First-principles data

crystal; space group; method; result
Li4CeCu3F12; Im-3, #204; r2SCAN+U; "⟨V_Bader⟩(Li) 2.7 Å^3; ⟨V_Bader⟩(Ce) 15.7 Å^3; ⟨V_Bader⟩(Cu) 11.0 Å^3; ⟨V_Bader⟩(F) 12.0 Å^3"
C7H6CoN4; C2/c, #15; r2SCAN+rVV10; "⟨V_Bader⟩(Co) 12.3 Å^3; ⟨V_Bader⟩(C) 10.6 Å^3; ⟨V_Bader⟩(N) 12.8 Å^3; ⟨V_Bader⟩(H) 7.1 Å^3"
BaPtAuSb2; P2_1/m, #11; r2SCAN+rVV10; "⟨V_Bader⟩(Ba) 25.9 Å^3; ⟨V_Bader⟩(Pt) 24.3 Å^3; ⟨V_Bader⟩(Au) 26.6 Å^3; ⟨V_Bader⟩(Sb) 24.7 Å^3"
Mg4In3Sn2; P-1; r²SCAN; "⟨V_Bader⟩(Mg) 8.3 Å^3; ⟨V_Bader⟩(In) 33.2 Å^3; ⟨V_Bader⟩(Sn) 39.5 Å^3"